- NiAl (nickel monoaluminide) [Pm-3m], adsorbed H* on the (110) facet, H adsorbed at the step and coordinated to 1 Ni in the edge row and 1 Ni in the terrace, on unreconstructed stepped (5 4 -1) with 10.5 Å terraces and steps parallel to [1-11], one H every 9.9 Å along the step: GGA-PBEsol (remark: not checked against measurements) energy relative to the best terrace site, lower of 2 distinct values -0.05 eV, E − E_terrace,min, upper of 2 distinct values -0.04 eV